Calculations on As substituting for N (site 1 of 2) in TaNbN (space group P31m) (1 in 9) with vdW-DF-C09 (remark: doubtful: it includes the strain energy of another functional's geometry) yield a substitutional energy of 6.22 eV.
Calculations on Cd substituting for In in ScInGa2O6 (space group R3) (1 in 4) with DFT-PBE yield a substitutional energy of 2.95 eV.
Calculations on a Se dopant on a Cl site (Se_Cl) in CsHClF (space group No. 46) (site fraction 1/8) with r2SCAN+D4 (remark: doubtful: it includes the strain energy of another functional's geometry) yield a substitutional energy of 3.22 eV.
With MACE-MPA-0 (machine-learned potential), we obtain for a P dopant on an O site (P_O) in SrHfCO (space group No. 160) (site fraction 1/7) a substitutional energy of 4.80 eV.